Ti (001) in Fm-3m, t_film = 6.2 Å / GGA-PBEsol / N(E) within ~0.2 eV of E_F: 2.255 states/eV per atom